Calculated properties

Formula & Symmetry & System & Method & Energy of formation [eV/atom] \\
\hline
RaBa3(PF6)8 & Amm2 & - & HSE06+D3 & -3.07 \\
Cu2GaS3 & Cc & - & r2SCAN meta-GGA & -0.58 \\
Na$_2$TaW$_5$N$_8$ & P-6m2 & - & r2SCAN meta-GGA & -0.68 \\
LaTiF$_7$ & P2$_1$ & - & r2SCAN meta-GGA & -4.04 \\
Y2MnSi4 & Amm2 & - & r2SCAN meta-GGA & -0.55 \\
Mo$_2$GaB$_2$ & Pmmn & - & DFT (PBEsol) & -0.44 \\
Cu$_2$ClF$_3$ & Cmc2$_1$ & - & HSE06+D3 & -1.40 \\
Al$_2$SeS$_2$ & Cc & - & r²SCAN+rVV10 & -1.15 \\
K7Pb4CuI16 & Pm & - & HSEsol & -1.12 \\
NaYP2S6 & P-1 & - & r2SCAN meta-GGA & -1.09 \\
Lu$_5$Bi$_3$S$_{12}$ & Pm & - & r²SCAN+rVV10 & -1.62 \\
TlZr$_2$AsS$_2$ & P-3m1 & - & r2SCAN meta-GGA & -1.32 \\
GdBiV$_5$O$_{14}$(PO$_4$) & P1 & - & r2SCAN meta-GGA & -2.51 \\
wurtzite-kesterite silver zinc tin sulfide & - & - & r²SCAN+rVV10 & -0.48 \\
HfNi$_6$Pt$_4$ZnAl$_8$ & I4/mmm & - & DFT (PBEsol) & -0.76 \\
CoGe & Pnma & no spin & r2SCAN meta-GGA & -0.04 \\
KPt$_2$In$_2$ & I4/mmm & - & r²SCAN+rVV10 & -0.32 \\
EuIn$_{17}$SbSe$_8$S$_9$ & P3m1 & - & r²SCAN+rVV10 & -0.58 \\
InGaTiO$_5$ & Pnma & - & r²SCAN+rVV10 & -2.48 \\
ZnBe$_3$Te$_4$ & Pmn2$_1$ & - & r²SCAN+rVV10 & -0.47 \\
MgTiTeO$_6$ & P-31c & - & r2SCAN meta-GGA & -2.28 \\
Ba$_2$BiInSe$_5$ & Cmc2$_1$ & - & r²SCAN+rVV10 & -1.45 \\
Ca$_5$Si$_2$O$_8$(O$_2$) & P2$_1$/c & - & HSE06 hybrid DFT & -2.91 \\
Cs$_2$Cu$_2$ThS$_4$ & C2/m & - & HSE06 hybrid DFT & -1.39 \\